DFT results

LAK gives substitutional Hf on the Zr site (site 3 of 3) in CN$_{4}$Zr$_{5}$ (#166) (20% Hf-doped) a density of states within about 0.4 eV of the Fermi level of 0.280 states/eV per atom.

LDA predicts that a (110) film of ZrSiO4 (about 9 Å thick) has an ionization potential of 8.13 eV.

rigid-ion Morse (force field) predicts that O$_{4}$SiTi (#65) (remark: without LO-TO splitting) has a highest zone-center phonon frequency of 953 cm⁻¹.

PBE predicts that the Ga-Sn compound Ga$_{3}$Sn (#8) has a calculated band gap of 0.00 eV.

r²SCAN predicts that ordered Sn$_{0.2}$Si$_{0.1}$Ge$_{0.7}$ (#8) has a density of states within about 0.4 eV of the Fermi level of 0.029 states/eV per atom.

HSE06 gives Bi substituting for Pb (4-fold site) in Pb3ZrTi2O9 (Pm) (1 in 6) (remark: doubtful) a net spin moment of the cell of 0.500 μB and a largest spin moment on one atom of 0.151 μB.

rev-vdW-DF2 predicts that indium on the germanium site (next to 3 Se) in a sheet of Ge3SSeTe (sublattice concentration 1/12) (remark: doubtful) has a work function of 5.86 eV.

LDA gives a nanosheet of BiSbTe$_{3}$ (#160) (thickness 1 layer) a hole mass (harmonic mean over directions) of 0.356 m_e.

PBEsol predicts that a (010) slab of Li-Ga compound Li$_{2}$Ga (#63) (9.4 Å slab) has a mean distance to the nearest neighbour of 2.689 Å, a distance between the film's outermost nuclei of 8.826 Å and a shortest distance between two atoms of 2.601 Å.

LDA gives a nanosheet of I$_{2}$NbS$_{2}$ a calculated widest gap near the Fermi level of 1.447 eV and a calculated gap between filled and empty levels of 1.447 eV.

PBE+rVV10L gives a (110) thin film of Co (roughly 8 Å in thickness, outermost Co sites occupied by Ir) a work function of 5.23 eV.

HSE06@PBE gives ordered Ga$_{0.5}$Al$_{0.5}$N (010) (#8) (4.7 Å slab) an ionization potential of 6.34 eV.

PBEsol predicts that Heusler GeMnNi$_{2}$ (110) (8.2 Å slab) has a work function of 4.63 eV.

LDA predicts that the (110) surface of TaC (F-43m) (13.6 Å film) has a density of states within about 0.2 eV of the Fermi level of 0.378 states/eV per atom.

LDA gives the (110) surface of Cu (Fm-3m) (13.9 Å film) (remark: doubtful: it includes the strain energy of another functional's geometry) a surface energy of 2.08 J/m². In the lab, Cu (Fm-3m) shows a mean surface energy of 1.78 J/m².

TASK predicts that magnesium hafnium arsenide (MgHfAs$_{2}$) (#122) has a mean electron effective mass of 0.79 electron masses.

PBE gives AlAs$_{3}$BGa (11$\bar{2}$0) (#156) (7.7 Å slab) an ionization potential of 5.08 eV.

PBEsol gives the Ta-W-Co compound Ta$_{2}$WCo$_{9}$ (#160) a volume of 11.4 Å³ per atom.

revPBE gives a neutral Al-on-In antisite (site 1 of 2) in In2Ga2AlAs5 (R3m) (40-atom cell) a calculated gap between filled and empty levels of 0.088 eV.

PBEsol predicts that the (010) surface of TiGeO4 (Cmmm) (9.6 Å film) has an electron affinity of 6.70 eV.

HSE06 predicts that a nanosheet of 3R-MoS$_{2}$ (number of layers: 2) (remark: doubtful: the step to a band edge, which was taken from another method's bands, may not hold here) has a calculated smallest direct gap of 2.319 eV.

rev-vdW-DF2 predicts that a (110) slab of Pd-Au compound PdAu (#221) (13.7 Å slab) has a work function of 5.55 eV.

HSE06@PBE gives the neutral O interstitial in Mg$_{2}$STe$_{2}$Zn (#156) (cell size N$_{atoms}$ = 24) (remark: doubtful: a reported test of magnetic order or of stability may not show what is said of it) a calculated widest gap near the Fermi level of 2.087 eV and a calculated gap between filled and empty levels of 2.087 eV.

r²SCAN predicts that a neutral vacancy on the Rb sublattice in rubidium silver fluoride (RbAgF$_{3}$) (#221) (35-atom supercell, elemental reference states) has a formation energy of 5.12 eV.